HSE06 (relaxed in HSE06) gives interstitial H in amorphous In-Ga-Zn oxide (In:Ga:Zn = 1:3:2) (mean over sites, Fermi level at the conduction band minimum, against ½H2) (remark: a learned potential made the glass; not checked against measurements; some of its traps are shallow in r2SCAN, and may ionise in a larger cell) a ΔE_f (charge -1) of 0.46 eV. rev-vdW-DF2 predicts that (CH₃)₃CNH on Mo(110) (remark: this method missed its lab check) has an E_form (ref. CH₄(g), NH₃(g), H₂(g)) of 1.09 eV. rev-vdW-DF2 predicts that the C(CF₃)CHC(CF₃)OSiHO ring adsorbed on Rh(111) (remark: this method missed its lab check) has a ΔE_form against gas-phase HF, CH₄, H₂O, SiH₄ and H₂ of 5.78 eV. HSE06 (relaxed in HSE06) predicts that a single water molecule incorporated molecularly or as two hydroxyl groups in amorphous indium gallium zinc oxide (In:Ga:Zn = 2:1:1) (at a site beside a void where it rests at charge 0 as two hydroxyls, with O bonded to Zn at 2.06 Å, In at 2.11 Å, and O bonded to Ga at 1.85 Å, Zn at 2.04 Å, Fermi level at the conduction band minimum, against water vapour) (remark: a learned potential made the glass; not checked against measurements, and a related check on crystals missed; without dispersion; one site in one model) has a ΔE_f (charge 0) of -1.16 eV.